Computed values

| compound | case | method | remark | result |
|---|---|---|---|---|
| amorphous Al2O3 with 7.2 OH per nm² | O atom (bonded to C) of intact adsorbed CoCp(CO)2, coverage 0.90 per nm² | HSE06 ΔSCF on r2SCAN+rVV10 geometries | its lab check passed, but had no case like this; one small patch, and a learned potential made the glass; the surface is metastable, as it has a lower form | E_B(O 1s) (adsorbate-free surface E_vac = 0, calibrated to one experimental line) 539.22 eV; O 1s chemical shift referenced to the substrate's own O 1s line 3.23 eV |
| Ru(0001) (clean surface) | O atom (in CO; bonded to C) of reacted CoCp(CO)2 (split into C6H5CoO (on Ru) and CO (on Ru)), at a coverage of 0.99/nm² | PBEsol ΔSCF on r2SCAN+rVV10 geometries | its lab check passed, but had no case like this; other products may be lower | binding energy E_b of the oxygen 1s level with respect to the Fermi energy after calibration to one experimental line 531.86 eV |
| bare Cu(111) | O atom (bonded to Mo, and to 2 Cu of the surface) of intact adsorbed MoO2Cl2, coverage 1.14 per nm² | r2SCAN ΔSCF on r2SCAN+rVV10 geometries | its lab check passed, but had no case like this; partly dissociated, with a bond stretched by over 18%; at best metastable, as a reacted form is lower | binding energy E_b of the oxygen 1s level with respect to the Fermi energy after calibration to one experimental line 530.18 eV |
| amorphous SiO2 on β-Ga2O3(-201) | mean line of the regular O atoms inside the β-Ga2O3 in a stack | HSE06 ΔSCF | one small model of the interface | core-level O 1s binding energy (from the valence band maximum of β-Ga2O3, calibrated to one measured line) 527.84 eV |
| Si0.5Ge0.5(100)-(2×1) with the dangling bond of every dimer atom saturated by one H | O atom (in ClMoO2; bonded to Mo; one of 2 alike) of the adsorbed product of the step Si-H* + MoO2Cl2 → Si-MoO2Cl* + HCl, at a coverage of 0.82/nm² | HSE06 ΔSCF on r2SCAN+rVV10 geometries | its lab check passed, but had no case like this; one random arrangement of the alloy; the product may have lower forms; less sure, as electrons probably drifted into a level that the hole pulls down | E_B(O 1s) (adsorbate-free surface E_vac = 0, calibrated to one experimental line) 535.12 eV |
| hydroxylated m-HfO2(-111) slab with 2.3 singly coordinated and 2.3 bridge-bonded OH groups per nm² of surface | surface O atom (bonded to 2 H and Hf; donating an H bond to F; 0.2 Å above the adsorbate-free surface's top heavy atom) beside intact adsorbed hexafluorobutadiene, at a coverage of 0.76/nm² | PBEsol ΔSCF on r2SCAN+rVV10 geometries | its lab check passed, but had no case like this; a bond of the surface opens | E_B(O 1s) (adsorbate-free surface E_vac = 0, calibrated to one experimental line) 538.94 eV; O 1s chemical shift referenced to the substrate's own O 1s line 3.59 eV |
| dried amorphous SiO2, with strained, exposed Si and 1.4 free OH per nm² | surface O atom (bonded to H and Si, and to Hf of the adsorbate; 0.2 Å below the adsorbate-free surface's top heavy atom) beside intact adsorbed HfI4, coverage 0.69 per nm² | PBEsol ΔSCF on r2SCAN+rVV10 geometries | its lab check passed, but had no case like this; one small patch, and a learned potential made the glass; the surface is metastable, as it has a lower form; at best metastable, as a reacted form is lower | E_B(O 1s) (adsorbate-free surface E_vac = 0, calibrated to one experimental line) 539.25 eV; O 1s chemical shift referenced to the substrate's own O 1s line 1.07 eV |
| HfO2/SiO2 gate stack on Si(001) | mean line of the regular O atoms inside the amorphous HfO2 in a stack | r2SCAN ΔSCF on HSE06 geometries | one small model of the interface; includes this model's interface dipole | Si-VBM-referenced O 1s binding energy E_b with single-line calibration to experiment 530.88 eV |
| HfO2 (monoclinic, (001) orientation) between TiN(111) electrode layers | O atom (bonded to 3 Hf at 1.99 to 2.11 Å; 3.3 Å into the monoclinic HfO2(001) from the electrode's outer plane) in a stack | PBEsol ΔSCF on r2SCAN geometries | atoms' shifts narrowly missed their lab check; one small model of the interface; the oxide's binding energies are probably too high | binding energy of the oxygen 1s core level from the Fermi energy, calibrated using one experimental line 531.37 eV |
| hydroxylated wurtzite ZnO(10-10), with 3.0 terminal OH, 3.0 bridging OH and 3.0 H2O per nm² | surface O atom (bonded to 3 Zn; accepting an H bond from O; 1.6 Å below the surface's top heavy atom; one of 4 alike) | r2SCAN ΔSCF on r2SCAN+rVV10 geometries | - | O 1s core-electron binding energy (CEBE) relative to vacuum after calibration to a single measured line 534.72 eV; O 1s chemical shift referenced to the substrate's own O 1s line -0.24 eV; O 1s XPS shift due to initial-state effects, measured from the substrate's own peak -0.46 eV; O 1s final-state shift vs. the substrate line 0.22 eV |
| bare hexagonal La2O3(0001) surface | surface O atom (bonded to 3 La, and to Si of the adsorbate; 0.5 Å above the adsorbate-free surface's top heavy atom) beside the adsorbed product of the step SiMe3(NMe2) → SiMe3* + NMe2*, at a coverage of 0.83/nm² | r2SCAN ΔSCF on r2SCAN+rVV10 geometries | its lab check passed, but had no case like this; the product may have lower forms; a little less sure, as it converged slowly | E_B(O 1s) (adsorbate-free surface E_vac = 0, calibrated to one experimental line) 535.17 eV |
| (001)-oriented monoclinic HfO2 between (001)-oriented Ti3AlC electrodes | O atom (bonded to 3 Hf at 2.06 to 2.22 Å; 3.0 Å from the defect's centre; 3.2 Å into the monoclinic HfO2(001) from the electrode's outer plane) at interstitial O (2.1 Å into the monoclinic HfO2(001) from the electrode's outer plane) in a stack | r2SCAN ΔSCF | atoms' shifts narrowly missed their lab check; one small model of the interface; includes a wider rearrangement of the stack; the stack's own moments are left out; the oxide's binding energies are probably too high | binding energy of the oxygen 1s core level from the Fermi energy, calibrated using one experimental line 531.31 eV |
| metal-insulator-metal structure with W(110) electrodes and an amorphous Al2O3 dielectric | O atom (bonded to 3 Al at 1.85 to 1.86 Å; 4.0 Å into the amorphous Al2O3 from the electrode's outer plane) in a stack | LAK ΔSCF on r2SCAN geometries | atoms' shifts narrowly missed their lab check; one small model of the interface; the stack has a lower, rebuilt form; the oxide's binding energies are probably too high | binding energy of the oxygen 1s core level from the Fermi energy, calibrated using one experimental line 531.87 eV |
| hydroxylated monoclinic ZrO2(-111), with 4.5 bridging OH per nm² | surface O atom (bonded to H and Zr, and to Hf of the adsorbate; 1.0 Å above the adsorbate-free surface's top heavy atom) beside reacted HfCp(NMe2)3 (turned into C11H24HfN3 (with H from the slab, on O)), coverage 0.75 per nm² | PBEsol ΔSCF on r2SCAN+rVV10 geometries | its lab check passed, but had no case like this; other products may be lower | E_B(O 1s) (adsorbate-free surface E_vac = 0, calibrated to one experimental line) 536.15 eV; O 1s chemical shift referenced to the substrate's own O 1s line 1.32 eV |
| bare (100)-oriented silicon surface with asymmetric dimers in a primitive (2×2) pattern | O atom (bonded to C; 4.2 Å above the adsorbate-free surface's top heavy atom; one of 3 alike) of intact adsorbed Mo(CO)6, at a coverage of 0.85/nm² | PBEsol ΔSCF on r2SCAN+rVV10 geometries | its lab check passed, but had no case like this; at best metastable, as a reacted form is lower; less sure, as electrons probably drifted into a level that the hole pulls down | E_B(O 1s) (adsorbate-free surface E_vac = 0, calibrated to one experimental line) 538.54 eV |
| a-InGaZnO4 (6.9 OH/nm²) | surface O atom (bonded to Zn and Ga, and to Ti of the adsorbate; 0.6 Å below the adsorbate-free surface's top heavy atom) beside the adsorbed product of the step O-H* + Ti(NMe2)4 → O-Ti(NMe2)3* + HNMe2, at a coverage of 0.86/nm² | PBEsol ΔSCF on r2SCAN+rVV10 geometries | its lab check passed, but had no case like this; one small patch, and a learned potential made the glass; the surface is metastable, as it has a lower form; the product may have lower forms | E_B(O 1s) (adsorbate-free surface E_vac = 0, calibrated to one experimental line) 534.58 eV; O 1s chemical shift referenced to the substrate's own O 1s line -0.07 eV |
| Mo(110)-(2×1) with 0.5 ML of O in threefold hollow sites | O atom (in C2H5O; bonded to C, and to 3 Mo of the surface) of reacted SiMe3(OEt) (split into C3H9Si (on O) and C2H5O (on Mo)), at a coverage of 0.89/nm² | PBEsol ΔSCF on r2SCAN+rVV10 geometries | its lab check passed, but had no case like this; other products may be lower | binding energy E_b of the oxygen 1s level with respect to the Fermi energy after calibration to one experimental line 532.16 eV |
| W(001)/orthorhombic Hf0.5Zr0.5O2/W(001) stack with 6.0 extra O atoms per nm² | O atom (bonded to 2 W at 2.03 to 2.17 Å and 2 Zr at 2.13 to 2.20 Å; 2.4 Å from the defect's centre; 1.5 Å outside the electrode's outer plane that the polarization points towards) at interstitial H (0.4 Å outside the electrode's outer plane that the polarization points towards) in a stack | r2SCAN ΔSCF | atoms' shifts narrowly missed their lab check; one small model of the interface; the stack has a lower, rebuilt form; the oxide's binding energies are probably too high | binding energy of the oxygen 1s core level from the Fermi energy, calibrated using one experimental line 530.82 eV |
| Rh(111) (clean surface) | O atom (in CO; bonded to C) of reacted Co(CO)3(NO) (split into C2CoNO3 (on Rh) and CO (on Rh)), at a coverage of 1.01/nm² | r2SCAN ΔSCF on r2SCAN+rVV10 geometries | its lab check passed, but had no case like this; other products may be lower | binding energy E_b of the oxygen 1s level with respect to the Fermi energy after calibration to one experimental line 530.32 eV |
| bare, unpassivated (001) surface of the C54 polymorph of TiSi2 | O atom (bonded to H and C, and to Ti of the surface) of intact adsorbed EtOH, at a coverage of 0.64/nm² | PBEsol ΔSCF on r2SCAN+rVV10 geometries | its lab check passed, but had no case like this; the thin slab distorts; the surface is metastable, as it has a lower form | binding energy E_b of the oxygen 1s level with respect to the Fermi energy after calibration to one experimental line 534.09 eV |
| Al2O3 film on the Ga-terminated GaAs(001) substrate | mean line of the regular O atoms inside the amorphous Al2O3 in a stack | HSE06 ΔSCF | one small model of the interface | O 1s XPS binding energy from the valence-band edge of GaAs, calibrated with one measured peak 531.19 eV |